{"compound": "aluminium arsenide", "space_group": "F-43m", "system": "substitutional Mg on the Al site at the As-core 30° Shockley partial, Burgers vector 1/6⟨112⟩, line along ⟨110⟩, glide plane (111), core structure: glide set, with its core atoms paired along the line, one defect per 16.1 Å of line", "method": "r2SCAN meta-GGA", "shortest interatomic distance from Mg in the bulk crystal (charge state -1) [Å]": 2.55, "Löwdin charge of Mg in the bulk, charge state -1 [e]": 1.44}